crystal	system	method	remark	result
wurtzite Al0.67Sc0.33N with Ca on 8.33% of the cation sites and O on 8.33% of the anion sites	zero stress, one Al28Sc16Ca4N44O4 special quasirandom structure (SQS), single-domain	HSE	not checked against measurements	piezoelectric coefficient e33 2.39 C/m2; piezoelectric coefficient e31 -0.71 C/m2; piezoelectric coefficient e15 -0.30 C/m2; piezoelectric stress constant e31,f of a clamped thin film -2.26 C/m2
polar orthorhombic (Pca21) ZrO2 with Si on 3.12% of the cation sites and uncompensated vacancies on 3.12% of the O sites	stress-free, one quasi-random Zr31SiO62 cell, single domain, axis 1 the long one and 3 along the polarization as counted from fluorite	LDA	not checked against measurements	piezoelectric coefficient e33 -2.18 C/m2; piezoelectric coefficient e31 -0.96 C/m2; piezoelectric coefficient e32 -1.45 C/m2; piezoelectric coefficient e15 -0.12 C/m2; piezoelectric coefficient e24 0.84 C/m2